{"compound": "EuAl", "space_group": "Pmmn, orthorhombic", "method": "r²SCAN", "calculated E_gap [eV]": 0.0}
{"compound": "bismuth oxide (Bi2O3)", "space_group": "R-3c, rhombohedral", "method": "HSE06", "calculated E_gap [eV]": 3.3, "lab value": "Bi2O3 (β): band gap = 2.75 eV (powder, particles about 150 nm)"}
{"compound": "Na4BaTi2Si10B2O30", "space_group": "P-1", "method": "HSE06", "calculated E_gap [eV]": 5.4}
{"compound": "BeSiP2", "space_group": "Pna21, orthorhombic", "method": "HSE06 with spin-orbit coupling", "calculated E_gap [eV]": 1.9}
{"compound": "LiZn2InO4", "space_group": "I4/mmm, tetragonal", "method": "HSE06", "calculated E_gap [eV]": 2.8}
{"compound": "Li3TlGa2O6", "space_group": "Cmc21, orthorhombic", "method": "HSE06", "calculated E_gap [eV]": 2.2}
{"compound": "Ba3Ti2Nb2O12", "space_group": "Pn-3m", "method": "HSE06", "calculated E_gap [eV]": 3.1}
{"compound": "TiCo4Ni5", "space_group": "Cmmm, orthorhombic", "method": "r²SCAN", "calculated E_gap [eV]": 0.0}
{"compound": "Sr13Bi6O4", "space_group": "Cm, monoclinic", "method": "G0W0 with spin-orbit coupling", "calculated E_gap [eV]": 1.2}
{"compound": "PdTi35N36", "space_group": "P4/mmm, tetragonal", "method": "r²SCAN", "calculated E_gap [eV]": 0.0}
{"compound": "La8Ga15SbO36", "space_group": "Cm", "method": "HSE06", "calculated E_gap [eV]": 2.7}
{"compound": "ordered Mg0.8Zn0.2O", "space_group": "I4/m, tetragonal", "method": "HSE06", "calculated E_gap [eV]": 5.2}